First-principles data

Mg2Pb2SnS5 (R3m), (11-20) surface, 3.9 Å film by PBEsol → computed direct gap Eg,dir 2.352 eV
Sn5Pd2La4 (No. 12) by PBEsol → average DOS within approximately ±0.4 eV of the Fermi level 0.532 states/eV per atom
Al3NiMn2 (No. 123) by SevenNet-0 (machine-learned potential) → lowest optical-branch frequency at the BZ center (negative for an imaginary mode) 116.5 cm^-1
Al3RhLa3Ge2(10-10) (No. 189), 6.2 Å thick film by r2SCAN → work function Φ 2.92 eV